Computed values

Task: estimate the LDA result for a MoSSe/MoSSe bilayer whose lower layer has its S side up and upper layer its S side down (Se-Mo-S then S-Mo-Se from the bottom), stacked midway between AbA BcB and AbA CaC (out-of-plane pressure of 1 GPa, stacking labeled bottom to top, anions in uppercase) (remark: not checked against measurements).
Answer: H − H(AbA BcB) 28.69 meV per unit cell and interlayer distance between facing atomic planes 2.873 angstrom

Q: What does LDA give for a WSSe/WSSe bilayer in AbA AbA stacking whose lower layer has its Se side up and upper layer its Se side down, sequence S-W-Se then Se-W-S from the bottom (out-of-plane pressure of 2 GPa, stacking labeled bottom to top, anions in uppercase) (remark: not checked against measurements)?
A: The H − H(AbA BcB) is 130.91 meV per unit cell and the interlayer distance between facing atomic planes is 3.545 angstrom.